DFT results

r2SCAN+rVV10 run on C18H20N8O2Pd (space group P-1) finished: Bader volume averaged over Pd sites = 18.6 Å³, Bader volume averaged over C sites = 9.4 Å³, Bader volume averaged over O sites = 15.2 Å³, Bader volume averaged over N sites = 17.5 Å³, Bader volume averaged over H sites = 5.0 Å³
r2SCAN run on AgMg4Y (space group Pmma) finished: Bader volume averaged over Y sites = 22.4 Å³, Bader volume averaged over Mg sites = 15.6 Å³, Bader volume averaged over Ag sites = 50.8 Å³